H-covered Si(110) surface, apart from the reacting sites, reaction SiH3Cl(g) → SiH2Cl* + H* (dissociative adsorption) at two bonded surface atoms (bare Si and bare Si), 1.25 nm² slab cell / transition-state theory on HSE06-D3(BJ)//r2SCAN+rVV10 (remark: r2SCAN+rVV10 missed its lab check on barriers) / log10 of the rate of crossing the barrier in s⁻¹ (from the gas at 1 Torr, per free site, 400 °C) 3.6 / log10 of the rate of crossing the barrier in s⁻¹ (from the gas at 1 Torr, per free site, 600 °C) 3.1 / log10 of the rate of crossing the barrier in s⁻¹ (from the gas at 1 Torr, per free site, 800 °C) 2.9 / log10 of the rate of crossing the barrier in s⁻¹ (from the gas at 1 Torr, per free site, 1000 °C) 2.7 / log10 of the rate constant of crossing the barrier in s⁻¹ (from the adsorbed state, 400 °C) 10.6 / log10 of the rate constant of crossing the barrier in s⁻¹ (from the adsorbed state, 600 °C) 10.9
fluorine-covered α-cristobalite SiO₂(101) at 4.9 F atoms/nm², etch step (*O)2SiF2 + H2O(g) → (*O)SiF2(OH) + *OH (H2O breaking the Si-O back bond; once the site has reacted with 1 HF), periodic slab with a lateral area of 1.63 nm² / transition-state theory on RPBE//r2SCAN+rVV10 (remark: r2SCAN+rVV10 missed its lab check on barriers; a lower path may exist) / log10 of the rate of crossing the barrier in s⁻¹ (from the gas at 1 Torr, per free site, 25 °C) -20.2 / log10 of the rate of crossing the barrier in s⁻¹ (from the gas at 1 Torr, per free site, 250 °C) -10.7 / log10 of the rate of crossing the barrier in s⁻¹ (from the gas at 1 Torr, per free site, 600 °C) -5.5